Calculated properties

crystal	space group	system	functional	result
Sb2OTe2	No. 12	p-type conduction	HSE06 + spin-orbit coupling	maximum power factor divided by relaxation time at 300 K 17 ×10¹⁰ W/(m K² s); maximum power factor divided by relaxation time at 600 K 31 ×10¹⁰ W/(m K² s); maximum power factor divided by relaxation time at 900 K 37 ×10¹⁰ W/(m K² s)
Zn2Ge2AsP3	No. 5	conduction-band electrons	r2SCAN + spin-orbit coupling	largest ratio of power factor to scattering time at 300 K with a thermopower of at least 100 μV/K in magnitude 21 ×10¹⁰ W/(m K² s)